First-principles data

Q: What does MACE-MPA-0 (machine-learned potential) give for Y3AlO6 [R3] (remark: without LO-TO splitting)?
A: The highest zone-center phonon is 613 cm⁻¹.

Task: estimate the MACE-MPA-0 (machine-learned potential) result for OsMn$_{4}$Ge [Cmmm] (remark: without LO-TO splitting).
Answer: highest zone-center phonon 225 cm⁻¹

Q: What does DFT (LDA) give for Mn4Co3Pd [P4/mmm] (remark: doubtful: it relaxed to a cell whose proportions differ from the given one's by over 8%; without LO-TO splitting)?
A: The highest zone-center phonon is 303 cm⁻¹.

Q: What does DFT-PBEsol give for PdRb$_{2}$O$_{2}$ [Immm] (remark: without LO-TO splitting)?
A: The highest zone-center phonon is 502 cm⁻¹.

Task: estimate the GFN1-xTB (tight binding) result for NiRu$_{9}$ [P$\bar{6}$m2] (remark: without LO-TO splitting).
Answer: highest zone-center phonon 223 cm⁻¹

Q: What does r2SCAN+D3(BJ) give for monoclinic benzene (C6H6) [P21/c] (at 0.5 GPa) (remark: without LO-TO splitting)?
A: The highest zone-center phonon is 3200 cm⁻¹.

Task: estimate the DFT-PBEsol result for PbMnSc [P4/nmm] (remark: without LO-TO splitting).
Answer: highest zone-center phonon 227 cm⁻¹

Task: estimate the PET-OMat-S+D3(BJ) (machine-learned potential) result for Zn$_{3}$Cd$_{4}$S$_{6}$Se [R3m] (remark: without LO-TO splitting).
Answer: highest zone-center phonon 332 cm⁻¹